Calculated properties

rhombohedral Hf₂TiN₄ in No. 166; r2SCAN; E_form: -1.58 eV atom⁻¹
Ag2HfGeO5 in Pbcn; r2SCAN; E_form: -1.84 eV atom⁻¹
hexagonal Cd₃Ti₅N₄ in No. 194; r2SCAN; modulus of rigidity: 89.5 GPa; elastic modulus: 223 GPa
FeMoO4 in I41md; r2SCAN+U; mass per unit volume: 5.47 g/cm3; ΔE vs. competing phases: 30 meV per atom; vs measured: FeMoO4 (β (MnMoO4 type, monoclinic), C2/m): density = 4.368 g/cm³ (X-ray density)
cubic Fe₃PtN in No. 221; r2SCAN; largest local moment: 2.66 μB; saturation magnetisation μ_0M_s: 1.79 T; magnitude of the spin polarization at the Fermi level: 71 %; energy gain of the FM state over the most stable alternative spin configuration: 94 meV per magnetic atom; vs measured: saturation moment per atom = 1.58 μB (fcc)
orthorhombic LaYO₃(001) slab in No. 62; r2SCAN; surface energy γ: 1.17 J m⁻²
monoclinic AgCo(SeO₄)₂ in No. 12; r2SCAN+U; magnetic moment: 0.00 μB/atom
Zn3NiS5 in Pmn21; r2SCAN+rVV10; mass per unit volume: 4.25 g/cm3; ΔE vs. competing phases: 37 meV per atom; cohesive energy of the solid: 3.58 eV atom⁻¹; D(EF): 0.06 per eV per atom
orthorhombic Ni₂FeF₇ in No. 20; r2SCAN+U; volume per atom: 11.4 Å³ per atom
rhombohedral FeInO₃ in No. 155; HSE06; average altermagnetic spin splitting (HSE06): 0.063 eV
tetragonal BaAuGaSe₃ in No. 85; r2SCAN; magnetic moment: 0.00 μB/atom
orthorhombic SiF₄ in No. 60; r2SCAN; magnetic moment: 0.00 μB/atom